First-principles data

bare (001) surface of C54-TiSi2, surface Si atom (bonded to 2 Si and 3 Ti, and to S of the adsorbate; 0.1 Å below the adsorbate-free surface's top heavy atom) beside reacted SOCl2 (split into S (on Si and Ti), O (on Si and Ti) and 2 × Cl (on Ti)), 0.64 nm⁻² coverage / r²SCAN+rVV10 (remark: the thin slab distorts; the surface is metastable, as it has a lower form; other products may be lower) / minimum bond distance r_min(Si–Si) 2.41 Å / max. Si-Si bond distance 2.47 Å / d_min(Si–Ti) 2.56 Å / longest Si–Ti bond length 2.63 Å / Si–S(ads) bond length 2.25 Å